Relaxed structures from a DFT study of these cases:
- N on O's site with added H near the interface of amorphous SiO2 on amorphous InGaZnO4
- N on O's site near the interface of amorphous SiO2 on amorphous InGaZnO4

They can include metastable forms and reference structures, such as a clean host or a free molecule. Learned potentials proposed many of the starting structures, and made any amorphous part.

A periodic cell (Ga20HIn20NO149Si35Zn20, charge +4), relaxed in r2SCAN:
246
Lattice="11 0 0 0 11 0 0 0 26.3236" pbc="T T T"
O 6.837 4.519 0.054
O 7.523 9.977 0.242
Si 9.218 10.107 0.163
O 4.5 10.274 0.313
O 6.635 1.882 0.402
Zn 0.428 5.746 0.492
O 1.488 7.438 0.534
O 9.663 0.546 0.64
Zn 8.756 2.165 0.602
O 4.568 3.752 0.557
Ga 6.137 0.161 0.669
O 2.051 2.513 0.737
In 5.341 5.798 0.849
O 1.823 10.376 0.857
O 9.545 5.973 1.048
O 6.632 7.43 1.125
O 9.909 9.017 1.191
Ga 0.773 8.747 1.804
Zn 2.981 3.87 1.925
In 8.593 7.498 1.952
In 1.704 1.038 2.177
O 9.013 3.276 2.195
O 1.037 4.756 2.185
Zn 4.445 9.496 2.49
O 5.892 10.928 2.471
O 4.28 5.439 2.641
O 2.583 8.469 2.784
Ga 10.645 3.683 2.865
O 10.846 7.58 3.143
O 5.934 2.93 3.188
O 0.541 10.236 3.315
O 3.303 10.99 3.323
O 0.372 2.076 3.406
O 3.045 2.586 3.456
Zn 7.786 2.604 3.457
Zn 3.676 7.036 3.58
Zn 7.29 10.339 3.64
Ga 5.578 4.633 3.74
Zn 0.772 6.01 3.732
O 8.086 8.626 3.655
In 4.85 1.308 3.91
O 7.027 5.782 3.866
Ga 2.158 9.772 4.07
O 8.399 0.905 4.214
O 5.026 8.33 4.176
O 10.37 4.644 4.527
In 10.48 0.642 4.636
Zn 6.773 7.551 4.818
In 9.885 8.458 4.813
O 2.394 6.221 4.852
Ga 2.409 2.28 5.173
O 6.014 10.879 5.166
In 8.415 5.081 5.316
O 4.843 4.723 5.426
O 7.321 3.293 5.557
O 1.434 0.778 5.659
O 2.544 9.17 5.737
O 4.095 1.835 5.89
O 8.618 7.067 5.868
Zn 4.889 9.371 5.899
O 9.827 10.166 5.999
O 0.175 7.365 6.133
In 7.495 0.949 6.158
O 1.9 3.746 6.225
Ga 3.227 5.064 6.243
Ga 1.957 7.5 6.203
N 10.083 2.347 6.287
Zn 0.035 4.096 6.436
Ga 5.75 3.679 6.722
O 6.179 8.12 6.885
O 9.088 2.273 7.011
H 0.042 1.045 7.279
In 2.049 10.63 7.33
O 9.454 4.968 7.375
O 3.059 6.595 7.356
Ga 9.919 6.901 7.442
O 6.149 1.977 7.517
Ga 4.516 1.087 7.626
O 4.219 10.249 7.567
O 6.618 5.11 7.656
O 4.084 4.125 7.786
Zn 5.354 6.627 8.014
Ga 7.38 8.93 8.028
O 7.754 10.857 7.994
O 0.081 0.631 8.151
Zn 9.894 10.081 8.15
O 9.093 8.323 8.283
O 2.797 1.448 8.399
O 1.463 9.097 8.533
Ga 2.66 3.312 8.578
Ga 8.012 4.385 8.607
O 0.328 6.489 8.721
O 0.813 3.628 8.844
Ga 6.965 1.079 9.324
In 2.248 7.259 9.359
O 4.438 7.584 9.421
O 5.136 0.732 9.597
Zn 0.146 1.985 9.579
O 7.233 2.985 9.675
Ga 10.845 5.047 9.666
In 4.809 9.587 9.738
O 6.793 8.987 9.772
O 8.998 5.075 10.004
Zn 1.014 9.767 10.338
O 3.424 3.185 10.35
Zn 5.376 3.736 10.43
O 10.035 10.178 10.412
O 6.129 5.572 10.619
In 3.192 1.121 10.733
O 3.123 5.879 10.685
O 1.088 0.825 10.842
O 7.732 0.555 10.939
O 3.183 10.077 10.925
O 9.938 2.365 11.229
Ga 4.712 6.631 11.214
In 8.225 9.433 11.235
O 1.437 8.101 11.256
O 0.557 4.982 11.354
Ga 7.849 5.763 11.367
Zn 2.464 4.369 11.575
Ga 10.416 0.581 11.663
O 8.561 7.358 11.799
In 7.86 2.433 11.861
O 5.7 2.651 12.104
O 4.881 8.27 12.096
Zn 10.593 3.789 12.55
O 7.767 4.42 12.634
In 0.484 6.814 12.573
O 3.345 1.468 12.822
In 2.879 8.964 12.797
O 4.593 5.604 13.074
O 9.936 10.784 13.194
Si 4.928 1.71 13.265
O 7.506 9.449 13.293
O 5.731 0.359 13.452
O 2.345 4.332 13.528
O 10.297 5.439 13.619
O 2.357 6.961 13.59
Ga 5.819 8.725 13.639
O 10.465 8.248 13.673
O 1.424 10.076 13.731
Zn 8.592 7.764 13.76
O 8.408 1.905 13.943
O 0.075 2.488 13.911
In 6.052 4.301 13.936
Si 3.228 5.66 14.006
Si 10.893 9.769 14.072
Zn 7.505 0.186 14.224
In 2.246 2.417 14.389
O 6.689 7.251 14.399
O 4.767 2.739 14.5
O 4.247 9.132 14.563
Si 9.709 2.381 14.849
Si 9.921 5.326 15.199
O 9.339 3.845 15.427
O 8.793 6.476 15.522
O 3.616 5.591 15.559
O 10.349 9.895 15.604
O 6.604 4.962 15.739
Si 7.145 6.446 15.765
O 10.008 1.418 16.09
O 0.229 5.582 16.082
Si 4.218 9.684 16.123
O 5.552 10.597 16.22
O 2.041 2.037 16.291
O 7.978 10.875 16.386
O 2.907 10.545 16.458
Si 9.624 10.935 16.595
O 4.425 3.663 17.119
Si 3.691 5.082 17.117
O 6.761 7.28 17.074
O 4.401 8.472 17.155
Si 6.604 0.199 17.287
Si 2.56 0.91 17.31
O 6.375 1.79 17.424
Si 0.652 5.489 17.645
O 2.183 4.97 17.681
Si 5.392 7.458 17.943
Si 5.032 2.499 18.042
O 4.572 6.079 18.033
O 3.906 1.333 18.117
O 9.992 10.674 18.121
O 0.555 6.984 18.256
O 1.405 0.641 18.391
O 10.642 4.504 18.435
O 6.558 10.488 18.727
Si 10.947 0.606 19.072
O 10.169 2.018 19.137
O 5.883 8.042 19.369
O 5.421 3.106 19.485
O 2.582 8.07 19.585
Si 10.38 3.512 19.695
Si 1.126 7.363 19.717
Si 5.912 9.582 19.923
O 4.356 9.912 20.237
O 3.137 4.05 20.384
O 1.289 5.991 20.543
O 0.15 8.373 20.515
O 0.103 10.995 20.542
O 9.117 4.002 20.603
O 0.676 3.458 20.65
Si 4.702 3.876 20.703
Si 3.313 8.825 20.827
O 5.284 5.375 20.928
Si 1.767 4.55 21.062
O 6.696 9.784 21.307
Si 0.576 9.696 21.367
O 4.017 7.673 21.748
O 2.173 9.624 21.65
O 4.873 3.02 22.059
Si 4.982 6.429 22.117
Si 8.788 3.952 22.186
O 7.471 3.077 22.484
O 6.418 7.028 22.524
O 1.911 4.681 22.663
O 8.539 5.434 22.848
O 10.855 9.755 22.798
Si 6.744 10.408 22.818
O 6.049 0.862 22.884
O 8.861 8.075 22.893
Si 6.064 2.459 22.986
O 10.089 3.391 22.972
O 8.332 10.644 23.101
Si 7.859 6.862 23.189
O 4.328 5.579 23.373
Si 9.418 9.504 23.442
Si 2.881 5.018 23.889
O 6.059 9.482 23.95
O 5.738 2.922 24.514
Si 10.479 3.394 24.538
O 0.641 2.309 24.826
O 2.899 3.646 24.786
O 2.296 6.273 24.767
O 7.61 6.839 24.82
O 9.62 9.507 25.046
O 10.817 4.887 25.146
O 2.7 9.059 25.121
O 2.859 0.868 25.21
O 9.05 3.128 25.313
Si 2.146 2.345 25.429
In 6.256 8.367 25.595
In 8.669 5.222 25.68
Si 2.686 7.531 25.709
Si 2.956 10.426 25.972
Si 5.883 3.209 26.084
O 4.257 7.297 26.179

A periodic cell (Ga20HIn20NO149Si35Zn20, charge +4), relaxed in r2SCAN:
246
Lattice="11 0 0 0 11 0 0 0 26.3236" pbc="T T T"
O 6.825 4.541 0.053
O 7.515 9.982 0.211
Si 9.207 10.11 0.151
O 4.537 10.279 0.212
O 6.633 1.902 0.413
Zn 8.775 2.169 0.544
O 4.555 3.765 0.533
Zn 0.387 5.777 0.512
O 1.45 7.469 0.491
Ga 6.141 0.172 0.647
O 9.654 0.545 0.643
O 2.036 2.514 0.715
In 5.307 5.812 0.834
O 1.864 10.386 0.822
O 9.496 6.024 1.025
O 6.524 7.493 1.136
O 9.877 9.019 1.194
Ga 0.752 8.772 1.752
Zn 2.963 3.895 1.87
In 8.489 7.527 1.895
O 9.032 3.3 2.122
In 1.725 1.034 2.165
O 1.024 4.778 2.185
O 5.888 10.899 2.448
Zn 4.478 9.478 2.518
O 4.266 5.441 2.634
O 2.677 8.462 2.708
Ga 10.638 3.693 2.861
O 10.956 7.614 3.147
O 5.913 2.945 3.168
O 0.589 10.306 3.211
Zn 7.76 2.619 3.312
O 0.375 2.089 3.389
O 3.063 2.59 3.369
O 3.297 10.987 3.391
Zn 3.692 7.028 3.604
O 8.064 8.61 3.634
Zn 7.31 10.347 3.654
Ga 5.554 4.638 3.756
Zn 0.785 5.994 3.775
In 4.863 1.3 3.886
O 7.021 5.761 3.851
Ga 2.15 9.689 3.993
O 8.368 0.972 4.166
O 5.029 8.329 4.233
In 10.428 0.644 4.532
O 10.339 4.608 4.53
Zn 6.775 7.519 4.846
In 9.863 8.34 4.785
O 2.395 6.309 4.874
Ga 2.499 2.464 5.104
O 6.039 10.923 5.142
In 8.391 5.042 5.325
O 4.81 4.791 5.438
O 7.231 3.296 5.589
O 1.437 1.012 5.719
O 2.169 9.242 5.725
O 4.149 1.974 5.848
O 9.84 10.122 5.803
O 8.549 7.036 5.874
Zn 4.954 9.388 5.892
In 7.441 1.098 6.126
O 1.862 3.858 6.115
O 0.107 7.204 6.121
Ga 3.2 5.156 6.282
Ga 1.865 7.536 6.257
N 10.099 2.214 6.439
H 0.873 1.351 6.454
Zn 0 4.033 6.477
Ga 5.662 3.692 6.742
O 6.193 8.132 6.923
O 9.057 2.237 7.111
O 4.105 10.289 7.346
O 9.43 4.944 7.37
O 3.007 6.666 7.387
In 1.999 10.597 7.418
Ga 9.91 6.878 7.499
Ga 4.478 1.056 7.566
O 6.077 1.982 7.578
O 6.591 5.081 7.708
O 4.015 4.172 7.787
Zn 9.897 10.201 7.818
O 7.737 10.867 7.913
O 0.139 0.625 7.953
Ga 7.412 8.964 8.018
Zn 5.45 6.659 8.109
O 9.169 8.431 8.197
O 2.83 1.465 8.41
Ga 8.013 4.321 8.599
O 1.491 9.009 8.577
Ga 2.689 3.313 8.674
O 0.306 6.458 8.775
O 0.836 3.576 8.866
Ga 6.928 1.031 9.288
In 2.283 7.22 9.405
Zn 0.173 1.811 9.452
O 4.479 7.567 9.494
O 5.128 0.546 9.58
O 7.225 2.939 9.682
Ga 10.864 4.978 9.686
O 6.911 8.882 9.789
O 9.01 5.008 9.998
In 4.956 9.472 10.122
Zn 1.024 9.726 10.343
O 3.494 3.157 10.405
Zn 5.43 3.706 10.499
O 10.158 10.219 10.594
O 6.163 5.546 10.671
O 3.158 5.833 10.72
In 3.266 1.083 10.751
O 7.707 0.48 10.88
O 1.172 0.897 10.873
O 3.176 10.046 11.02
O 9.966 2.334 11.235
In 8.367 9.393 11.193
Ga 4.737 6.569 11.308
O 1.459 8.069 11.299
O 0.572 4.956 11.38
Ga 7.901 5.722 11.375
Zn 2.464 4.333 11.607
Ga 10.563 0.625 11.786
In 7.901 2.356 11.795
O 8.688 7.287 11.808
O 5.743 2.471 12.081
O 4.94 8.287 12.109
Zn 10.532 3.788 12.535
O 7.8 4.345 12.608
In 0.445 6.805 12.576
O 3.412 1.397 12.886
In 2.843 8.917 12.864
O 4.645 5.553 13.105
O 7.614 9.452 13.209
Si 5.012 1.571 13.296
O 9.989 10.885 13.335
O 5.757 0.151 13.437
O 2.424 4.237 13.556
O 10.286 5.426 13.632
O 2.366 6.881 13.574
Ga 5.84 8.952 13.646
O 10.482 8.282 13.691
Zn 8.596 7.77 13.757
O 1.438 10.105 13.799
O 0.044 2.493 13.914
O 8.373 1.933 13.951
In 6.14 4.199 13.957
Si 3.259 5.602 14.02
Si 10.908 9.785 14.15
Zn 7.658 0.152 14.153
In 2.175 2.299 14.347
O 6.676 7.446 14.463
O 5.026 2.569 14.553
O 4.202 9.124 14.581
Si 9.681 2.385 14.861
Si 9.893 5.334 15.208
O 9.311 3.85 15.441
O 8.766 6.495 15.494
O 3.611 5.585 15.578
O 6.554 5.057 15.701
O 10.367 9.872 15.686
Si 7.111 6.534 15.754
O 9.984 1.413 16.094
O 0.2 5.596 16.087
Si 4.183 9.656 16.148
O 5.516 10.576 16.22
O 2.068 2.018 16.27
O 7.964 10.855 16.371
O 2.875 10.511 16.518
Si 9.604 10.934 16.626
O 4.42 3.646 17.113
Si 3.684 5.066 17.127
O 6.765 7.28 17.128
O 4.386 8.441 17.169
Si 6.586 0.177 17.268
Si 2.543 0.904 17.326
O 6.36 1.766 17.43
Si 0.646 5.502 17.643
O 2.168 4.956 17.679
Si 5.021 2.485 18.044
Si 5.38 7.439 17.97
O 3.885 1.329 18.138
O 4.563 6.055 18.055
O 0.575 7.004 18.243
O 9.941 10.713 18.165
O 1.358 0.69 18.388
O 10.619 4.537 18.437
O 6.553 10.457 18.705
Si 10.912 0.648 19.095
O 10.125 2.056 19.167
O 5.85 8.03 19.401
O 5.417 3.106 19.482
O 2.592 8.1 19.581
Si 10.354 3.556 19.703
Si 1.139 7.388 19.704
Si 5.913 9.58 19.922
O 4.367 9.934 20.261
O 3.128 4.044 20.37
O 1.304 6.016 20.532
O 0.157 8.4 20.493
O 0.096 0.029 20.558
O 0.66 3.487 20.64
O 9.105 4.078 20.616
Si 4.693 3.881 20.694
Si 3.314 8.847 20.833
O 5.263 5.384 20.922
Si 1.765 4.566 21.044
O 6.726 9.799 21.287
Si 0.573 9.716 21.36
O 2.169 9.648 21.648
O 4 7.685 21.757
O 4.869 3.035 22.058
Si 4.967 6.439 22.11
Si 8.778 3.989 22.197
O 7.471 3.093 22.472
O 6.407 7.034 22.508
O 1.907 4.687 22.645
O 10.849 9.751 22.789
Si 6.748 10.419 22.799
O 6.057 0.876 22.861
O 8.51 5.443 22.927
O 8.85 8.079 22.908
Si 6.065 2.471 22.975
O 10.095 3.429 22.957
O 8.331 10.651 23.115
Si 7.826 6.888 23.217
O 4.319 5.591 23.372
Si 9.418 9.509 23.444
Si 2.867 5.033 23.874
O 6.04 9.486 23.905
O 5.748 2.924 24.509
Si 10.472 3.417 24.525
O 2.258 6.291 24.73
O 0.626 2.323 24.809
O 2.882 3.665 24.776
O 7.554 6.884 24.843
O 9.644 9.517 25.045
O 2.694 9.073 25.073
O 2.856 0.887 25.171
O 10.801 4.899 25.163
O 9.027 3.144 25.268
Si 2.134 2.356 25.407
In 8.648 5.242 25.647
In 6.154 8.409 25.581
Si 2.651 7.548 25.668
Si 2.973 10.44 25.92
Si 5.881 3.224 26.077
O 4.217 7.293 26.139

A periodic cell (Ga20HIn20NO149Si35Zn20, charge +2), relaxed in r2SCAN:
246
Lattice="11 0 0 0 11 0 0 0 26.3236" pbc="T T T"
Si 9.246 10.116 0.127
O 4.674 10.281 0.095
O 7.558 9.977 0.178
O 6.673 1.91 0.434
O 1.482 7.481 0.461
O 9.663 0.551 0.633
Zn 8.796 2.191 0.638
O 4.611 3.778 0.557
Zn 0.417 5.772 0.562
Ga 6.216 0.174 0.71
O 2.177 2.511 0.706
O 2.006 10.401 0.793
In 5.354 5.81 0.877
O 9.507 6.045 0.983
O 6.532 7.519 1.163
O 9.922 9.017 1.158
Ga 0.794 8.73 1.76
Zn 2.996 3.893 1.941
In 8.517 7.548 1.874
In 1.89 1.02 2.152
O 9.006 3.324 2.193
O 1.078 4.768 2.185
O 5.959 10.828 2.489
Zn 4.608 9.392 2.613
O 4.314 5.416 2.678
O 2.798 8.407 2.693
Ga 10.679 3.67 2.838
O 0.012 7.538 3.097
O 0.695 10.212 3.139
O 0.356 1.988 3.153
O 5.91 2.857 3.211
O 3.072 2.557 3.436
O 3.387 10.942 3.369
Zn 7.785 2.632 3.456
O 8.116 8.564 3.645
Zn 3.759 6.999 3.703
Ga 5.567 4.554 3.798
Zn 7.324 10.288 3.798
O 7.015 5.692 3.923
Zn 0.872 5.96 3.892
In 4.917 1.223 4.032
Ga 2.25 9.627 3.971
O 8.395 0.92 4.186
In 10.432 0.539 4.304
O 5.107 8.32 4.312
O 10.411 4.596 4.468
In 9.94 8.243 4.757
Zn 6.826 7.453 4.914
O 2.455 6.375 4.954
Ga 2.498 2.433 5.182
In 8.479 4.988 5.326
O 6.152 10.924 5.279
O 4.78 4.586 5.463
O 7.377 3.215 5.55
O 2.294 9.324 5.723
O 9.987 10.051 5.712
O 1.245 1.14 5.793
O 3.992 1.651 5.927
O 8.619 6.988 5.862
Zn 5.043 9.371 6.016
N 10.898 1.798 6.072
O 1.873 3.881 6.087
O 0.198 7.202 6.113
In 7.701 1.182 6.246
Ga 3.19 5.157 6.299
Zn 10.969 3.759 6.398
Ga 1.898 7.7 6.528
Ga 5.656 3.661 6.843
H 10.668 1.331 6.947
O 6.234 7.987 6.95
O 9.554 4.834 7.255
O 3.097 6.617 7.422
In 1.972 10.684 7.393
O 6.081 1.943 7.51
Ga 9.99 6.748 7.46
O 4.165 10.145 7.56
Ga 4.53 0.953 7.721
O 6.695 4.951 7.718
Zn 9.892 10.062 7.668
O 3.97 4.062 7.819
O 7.811 10.716 7.822
Ga 7.463 8.845 8.012
O 8.756 2.197 8.097
O 9.226 8.293 8.223
Zn 5.59 6.522 8.267
O 1.594 8.775 8.26
O 0.19 0.208 8.453
O 2.83 1.349 8.485
Ga 8.104 3.938 8.517
Ga 2.611 3.184 8.687
O 0.371 6.338 8.747
O 0.755 3.385 8.863
Ga 7.091 1.113 9.187
Zn 10.399 1.835 9.209
In 2.339 7.054 9.411
O 4.499 7.511 9.513
O 5.241 0.578 9.582
Ga 10.86 4.85 9.62
O 6.985 2.969 9.825
O 6.898 8.844 9.759
In 4.859 9.509 9.842
O 9.007 4.885 9.857
Zn 0.958 9.566 10.022
O 3.451 3.099 10.418
Zn 5.33 3.727 10.534
O 7.843 0.454 10.749
O 6.165 5.6 10.673
O 3.216 5.729 10.745
O 2.954 10.063 10.742
In 3.195 1.084 10.906
O 10.396 10.215 10.881
In 8.466 9.398 11.04
O 9.898 2.289 11.154
Ga 7.954 5.672 11.226
O 1.431 8.003 11.169
O 0.489 4.937 11.348
Ga 4.74 6.595 11.361
Zn 2.344 4.261 11.581
O 8.866 7.201 11.676
In 7.846 2.314 11.754
Ga 10.704 0.736 11.911
O 1.352 1.541 11.888
O 4.828 8.392 12.039
O 5.759 2.48 12.2
Zn 10.356 3.829 12.492
O 7.903 4.344 12.534
In 0.325 6.82 12.468
In 2.772 8.89 12.753
O 3.639 1.125 13
O 7.664 9.38 12.983
O 4.65 5.555 13.107
Si 5.159 1.495 13.433
O 9.954 10.965 13.438
O 5.962 0.084 13.491
O 2.462 4.126 13.505
O 2.305 6.814 13.452
Ga 5.816 9.092 13.529
Zn 8.562 7.734 13.613
O 10.26 5.467 13.651
O 10.452 8.308 13.685
O 1.398 10.111 13.739
In 1.933 2.037 13.944
O 10.827 2.606 13.928
In 6.186 4.142 13.897
Si 3.206 5.538 13.946
Zn 7.907 0.057 13.983
O 8.242 1.978 13.955
Si 10.879 9.797 14.16
O 6.628 7.599 14.407
O 4.136 9.173 14.489
O 5.259 2.475 14.681
Si 9.512 2.466 14.885
Si 9.803 5.381 15.199
O 8.691 6.574 15.429
O 9.136 3.934 15.467
O 3.489 5.606 15.526
O 6.455 5.171 15.579
Si 7.031 6.635 15.659
O 10.398 9.921 15.719
O 2.115 1.964 15.92
O 9.835 1.475 16.111
O 0.084 5.603 16.127
Si 4.101 9.653 16.062
O 5.431 10.571 16.2
O 7.929 10.785 16.354
O 2.781 10.473 16.468
Si 9.553 10.963 16.619
Si 2.477 0.956 17.102
O 4.422 3.685 17.055
Si 3.62 5.066 17.05
O 6.687 7.32 17.07
O 4.29 8.43 17.084
Si 6.539 0.155 17.201
O 6.328 1.744 17.394
O 2.116 4.9 17.65
Si 0.606 5.477 17.644
Si 4.972 2.477 17.947
Si 5.291 7.451 17.894
O 3.792 1.368 17.979
O 4.475 6.069 17.998
O 1.252 0.883 18.157
O 0.587 6.981 18.249
O 9.894 10.759 18.166
O 10.589 4.541 18.493
O 6.511 10.454 18.657
Si 10.916 0.701 19.024
O 10.076 2.065 19.255
O 5.763 8.036 19.336
O 5.352 3.045 19.424
O 2.607 8.091 19.578
Si 1.156 7.375 19.698
Si 10.335 3.568 19.76
Si 5.885 9.578 19.868
O 4.354 9.949 20.272
O 0.273 0.031 20.438
O 3.12 4.012 20.389
O 1.327 6.018 20.549
O 0.168 8.396 20.472
O 0.651 3.495 20.683
Si 4.695 3.839 20.654
O 9.109 4.112 20.7
Si 3.338 8.824 20.832
O 5.272 5.345 20.862
Si 1.773 4.564 21.062
O 6.728 9.78 21.225
Si 0.611 9.722 21.308
O 4.057 7.662 21.727
O 2.187 9.586 21.676
O 4.919 3.015 22.029
Si 5.017 6.404 22.057
Si 8.805 3.975 22.282
O 6.481 6.963 22.424
O 7.503 3.067 22.537
O 1.93 4.694 22.659
O 10.829 9.816 22.703
Si 6.742 10.378 22.748
O 6.058 0.841 22.842
O 8.898 8.057 22.914
Si 6.079 2.437 22.983
O 10.129 3.408 23.016
O 8.541 5.418 23.06
O 8.321 10.627 23.069
Si 7.842 6.895 23.245
O 4.373 5.574 23.33
Si 9.434 9.518 23.41
O 6.066 9.393 23.821
Si 2.92 5.043 23.863
O 5.747 2.87 24.52
Si 10.538 3.41 24.583
O 2.322 6.313 24.7
O 0.71 2.329 24.837
O 2.959 3.677 24.761
O 7.536 6.93 24.856
O 2.778 9.074 25.047
O 9.697 9.563 25.003
O 2.95 0.898 25.124
O 10.869 4.904 25.183
O 9.105 3.138 25.34
Si 2.232 2.362 25.406
In 8.681 5.253 25.607
In 6.123 8.458 25.6
Si 2.701 7.556 25.661
Si 3.083 10.45 25.882
Si 5.916 3.22 26.082
O 4.253 7.279 26.151
O 6.855 4.553 26.319

A periodic cell (Ga20HIn20NO149Si35Zn20, charge +3, net moment 1 μB), relaxed in r2SCAN:
246
Lattice="11 0 0 0 11 0 0 0 26.3236" pbc="T T T"
O 4.699 10.318 0.03
O 6.874 4.562 0.071
Si 9.285 10.104 0.136
O 7.596 10.011 0.219
O 6.707 1.926 0.462
Zn 8.855 2.151 0.47
Zn 0.441 5.806 0.481
O 1.513 7.506 0.521
O 9.768 0.551 0.556
O 4.61 3.782 0.557
Ga 6.212 0.185 0.684
O 2.1 2.563 0.682
O 2.069 10.449 0.814
In 5.36 5.834 0.88
O 9.556 6.062 0.995
O 6.609 7.493 1.125
O 9.951 9.037 1.196
Zn 2.987 3.911 1.915
In 8.575 7.556 1.915
Ga 0.81 8.725 1.863
O 9.057 3.343 2.006
In 1.846 1.059 2.12
O 1.04 4.792 2.148
O 5.9 10.878 2.463
O 4.263 5.46 2.654
Zn 4.516 9.458 2.695
Ga 10.655 3.683 2.783
O 2.61 8.49 2.851
Zn 7.74 2.654 3.144
O 0.627 10.264 3.127
O 5.89 2.951 3.174
O 10.852 7.587 3.175
O 0.39 2.072 3.28
O 3.046 2.57 3.402
O 3.378 10.981 3.385
Zn 3.636 7.023 3.643
O 8.034 8.637 3.618
Zn 7.356 10.41 3.688
Ga 5.529 4.633 3.796
O 6.988 5.76 3.845
Zn 0.702 5.966 3.763
O 8.406 1.069 4.02
In 4.898 1.313 3.977
Ga 2.143 9.851 4.12
In 10.445 0.586 4.35
O 5.013 8.306 4.303
O 10.34 4.548 4.474
Zn 6.777 7.522 4.838
In 9.808 8.443 4.819
O 2.331 6.18 4.856
Ga 2.336 2.24 5.098
O 6.136 10.971 5.205
In 8.413 5.028 5.268
O 1.368 0.69 5.465
O 4.75 4.719 5.461
O 7.24 3.34 5.588
O 9.651 10.284 5.721
O 8.553 7.027 5.814
O 2.385 9.162 5.774
O 3.983 1.766 5.865
Zn 5.02 9.431 5.968
In 7.679 1.157 6.13
O 1.742 3.663 6.144
O 0.087 7.43 6.165
Ga 1.872 7.465 6.175
Ga 3.094 5 6.285
Zn 10.828 3.72 6.416
Ga 5.709 3.739 6.776
N 9.477 2.275 6.867
O 6.251 8.163 6.955
H 10.335 0.361 7.269
O 9.459 4.963 7.303
In 1.917 10.67 7.28
O 2.82 6.516 7.391
Ga 9.86 6.811 7.416
O 6.075 2.029 7.506
O 4.142 10.25 7.53
Ga 4.474 1.093 7.594
O 3.952 4.066 7.769
O 6.642 5.052 7.773
O 7.616 10.954 7.928
Ga 7.476 9.105 7.986
O 10.92 0.314 8.051
O 9.085 2.466 8.191
Zn 5.665 6.685 8.235
O 9.099 8.292 8.232
O 2.724 1.401 8.38
Ga 2.558 3.253 8.601
Ga 8.085 4.151 8.578
O 1.428 9.142 8.655
O 0.229 6.529 8.807
Zn 10.427 9.507 8.763
O 0.738 3.553 8.854
Ga 6.927 1.121 9.268
Zn 10.811 1.87 9.346
In 2.215 7.206 9.355
O 4.408 7.584 9.413
O 5.081 0.731 9.573
Ga 10.813 4.997 9.647
In 4.79 9.602 9.637
O 6.782 8.968 9.715
O 7.055 2.985 9.79
O 8.97 4.993 9.982
O 3.377 3.184 10.354
Zn 5.314 3.752 10.419
O 6.082 5.607 10.602
Zn 1.24 9.832 10.558
O 1.021 0.844 10.719
In 3.162 1.134 10.716
O 3.108 5.874 10.725
O 10.077 10.016 10.658
O 7.692 0.524 10.895
O 3.241 10.095 10.989
O 9.87 2.328 11.243
Ga 4.684 6.644 11.239
In 8.125 9.425 11.243
Ga 7.823 5.725 11.308
O 1.508 8.072 11.298
O 0.528 4.978 11.351
Zn 2.416 4.356 11.582
Ga 10.43 0.591 11.698
In 7.793 2.402 11.836
O 8.479 7.338 11.783
O 4.893 8.257 12.14
O 5.642 2.684 12.172
Zn 10.501 3.788 12.5
O 7.757 4.406 12.609
In 0.499 6.801 12.581
O 3.295 1.461 12.825
In 2.923 8.931 12.858
O 4.593 5.612 13.108
Si 4.871 1.705 13.295
O 7.508 9.456 13.32
O 9.975 10.874 13.289
O 5.702 0.366 13.466
O 2.335 4.345 13.543
O 10.283 5.443 13.617
O 10.447 8.265 13.634
O 2.349 6.959 13.653
Zn 8.593 7.725 13.728
Ga 5.839 8.706 13.671
O 1.431 10.053 13.717
O 0.062 2.516 13.886
In 6.038 4.26 13.913
O 8.371 1.929 13.955
Si 3.23 5.654 14.033
Si 10.896 9.77 14.079
Zn 7.494 0.205 14.209
In 2.22 2.437 14.396
O 6.716 7.248 14.428
O 4.694 2.724 14.54
O 4.271 9.116 14.604
Si 9.705 2.373 14.828
Si 9.934 5.309 15.198
O 9.358 3.831 15.443
O 8.81 6.451 15.55
O 3.621 5.579 15.587
O 10.388 9.856 15.632
O 6.613 4.928 15.712
Si 7.164 6.408 15.771
O 10.034 1.4 16.056
O 0.258 5.568 16.064
Si 4.243 9.691 16.151
O 5.565 10.621 16.223
O 2.046 2.029 16.3
O 8.002 10.874 16.373
O 2.922 10.535 16.487
Si 9.65 10.926 16.581
Si 3.701 5.077 17.141
O 6.777 7.217 17.098
O 4.457 3.671 17.163
O 4.455 8.488 17.185
Si 6.639 0.205 17.275
Si 2.573 0.913 17.32
O 6.404 1.794 17.437
Si 0.67 5.494 17.63
O 2.19 4.944 17.697
Si 5.419 7.445 17.963
O 3.925 1.331 18.122
Si 5.058 2.49 18.063
O 4.557 6.092 18.061
O 10.002 10.703 18.12
O 0.603 7.002 18.216
O 1.422 0.653 18.411
O 10.635 4.541 18.427
O 6.61 10.476 18.703
Si 10.955 0.63 19.074
O 10.187 2.049 19.142
O 5.926 8.038 19.382
O 5.45 3.069 19.519
O 2.626 8.127 19.532
Si 10.384 3.55 19.689
Si 1.186 7.39 19.67
Si 5.971 9.588 19.91
O 4.419 9.938 20.229
O 3.158 3.991 20.408
O 0.096 0.007 20.543
O 1.39 6.018 20.485
O 0.201 8.383 20.478
O 0.683 3.511 20.637
O 9.12 4.049 20.592
Si 4.728 3.854 20.726
Si 3.353 8.86 20.791
O 5.278 5.37 20.904
Si 1.803 4.573 21.047
Si 0.608 9.705 21.342
O 6.782 9.824 21.268
O 2.21 9.665 21.603
O 4.036 7.692 21.702
O 4.925 3.033 22.099
Si 5.004 6.451 22.077
Si 8.813 3.99 22.183
O 6.453 7.037 22.438
O 7.524 3.077 22.483
O 1.931 4.748 22.645
O 10.906 9.723 22.781
Si 6.82 10.414 22.794
O 6.116 0.864 22.893
O 10.152 3.461 22.924
O 8.534 5.45 22.88
O 8.89 8.072 22.877
Si 6.124 2.461 23.011
O 8.406 10.652 23.093
Si 7.851 6.893 23.191
O 4.355 5.634 23.351
Si 9.469 9.488 23.433
Si 2.905 5.089 23.872
O 6.148 9.424 23.86
O 5.82 2.913 24.545
Si 10.53 3.463 24.494
O 2.312 6.344 24.74
O 0.694 2.379 24.776
O 2.949 3.716 24.756
O 7.567 6.88 24.81
O 9.682 9.47 25.031
O 2.934 0.942 25.115
O 10.846 4.947 25.126
O 2.766 9.105 25.06
O 9.082 3.181 25.226
Si 2.203 2.4 25.381
In 8.682 5.268 25.65
In 6.194 8.453 25.608
Si 2.71 7.596 25.692
Si 3.101 10.493 25.87
Si 5.939 3.239 26.114
O 4.265 7.322 26.179
